Computed values

Task: estimate the DFT-r2SCAN result for C₂CrNb (P4/mmm).
Answer: mean density of states in a window of roughly ±0.4 eV centred on EF 0.321 states/eV per atom, degree of spin polarisation around EF 37.64 %, highest Gamma-point phonon wavenumber of the calculated cell 620.9 cm^-1 and maximum site-projected spin moment 2.401 μ_B

Q: What does DFT-PBEsol give for MgCd3Te4 (Amm2)?
A: The V/N is 34.0 Å³/atom.

Task: estimate the DFT-r2SCAN result for AsGaIn₃P₃ (Pm) (under biaxial strain of -2.25% in the (001) plane) (remark: without LO-TO splitting).
Answer: ω_max(Γ) 357 cm^-1

Q: What does r2SCAN+SOC give for HfNbPd₄ (Pmmm) (cell parameters taken from TaNbPd₄)?
A: The calculated electronic band gap is 0.00 eV.

Q: What does DFT-PBEsol give for AlHfInZr (P4mm)?
A: The incompressibility is 109 GPa.

Task: estimate the PET-OMAD-S+D3(BJ) (machine-learned potential) result for Ca₂GeN₄Si (I-4).
Answer: C44 93.48 GPa, Voigt-Reuss-Hill Poisson ratio ν_VRH 0.287, polycrystalline longitudinal sound velocity 7.406 km/s, shear sound speed (polycrystalline) 4.045 km/s and θD from the mean sound velocity 585.3 K

Q: What does DFT-r2SCAN give for Mg₆NbPb₃Zr₂ (C2/m) (remark: without LO-TO splitting)?
A: The ω_max(Γ) is 283 cm^-1.

Q: What does SevenNet-l3i5 (machine-learned potential) give for HgMnSeTe (Cm) (remark: doubtful)?
A: The enthalpy of formation is -0.22 eV per atom.

Task: estimate the DFT-HSE06 result for LaLuCu2O2Te2 (P4mm) (on the lattice of LaLuCu2O2Se2).
Answer: mean nearest-neighbour distance 2.402 Å and mean distance d_avg of the 4 nearest atoms from the Te site 2.573 Å

Q: What does DFT-PBEsol give for CdCu₂Zr (Fm-3m) (cell parameters taken from ZrCu₂Ga)?
A: The lowest optical-branch frequency at the BZ center (negative for an imaginary mode) is 161.3 cm^-1.

Q: What does DFT-HSE06 give for C₄HfV₃ (Pm-3m)?
A: The polycrystalline longitudinal sound velocity is 8.561 km/s, the shear sound speed (polycrystalline) is 5.200 km/s and the θD from the mean sound velocity is 802.9 K.

Task: estimate the DFT-PBEsol result for LaMgNO (Pmc2₁) (remark: doubtful).
Answer: static k value 16.0

Q: What does HISS give for MgNZr₃ (Pmmm) (under biaxial strain of -2.4% in the (100) plane)?
A: The mean density of states in a window of roughly ±0.2 eV centred on EF is 0.327 states/eV per atom, the strain-induced change in total energy is 18.90 meV/atom and the average in-plane stress (tensile positive) is -6.968 GPa.

Q: What does DFT-HSE06 give for AlInN₄Sc₂ (R-3m) (under biaxial strain of -0.75% in the (0001) plane)?
A: The calculated electronic band gap is 2.54 eV.

Task: estimate the DFT-r2SCAN result for As₂CaZn₂ (P-3m1) (-3% (0001) biaxial strain, out-of-plane dimension fixed).
Answer: hole effective mass (harmonic mean over directions) 0.189 mₑ

Q: What does r2SCAN+D4 give for Al₃AsP₂ (I-4m2)?
A: The calculated electronic band gap is 1.81 eV.

Task: estimate the DFT-PBEsol result for Cu2C (Fm-3m).
Answer: enthalpy of formation 0.88 eV per atom

Q: What does OFR2 give for Sn2HfGeN4 (Cm)?
A: The enthalpy of formation is -0.48 eV per atom.

Task: estimate the PET-MAD-S 1.6 (machine-learned potential) result for TaNb2VN4 (P3m1).
Answer: incompressibility 283 GPa

Q: What does LAK give for Mo₅Nb₃ (P4mm) (remark: doubtful)?
A: The mean density of states in a window of roughly ±0.2 eV centred on EF is 0.492 states/eV per atom.

Task: estimate the HSEsol result for FePd₃Zn₂ (P4/mmm) (cell parameters taken from Pd₃FeCu₂) (remark: doubtful: the run may have ended in a false, metastable or unconverged electronic or spin state).
Answer: mean density of states in a window of roughly ±0.2 eV centred on EF 0.378 states/eV per atom and degree of spin polarisation around EF -35.56 %

Q: What does DFT-r2SCAN give for RhZn2In (I-4m2)?
A: The enthalpy of formation is -0.29 eV per atom.

Q: What does N12 give for alpha-Bi₂O₅Se (Aem2) (uniaxial strain ∥ [001]: -0.8%)?
A: The calculated electronic band gap is 3.11 eV.

Q: What does DFT-r2SCAN give for Lu₄O (Pm-3m)?
A: The V/N is 22.1 Å³/atom.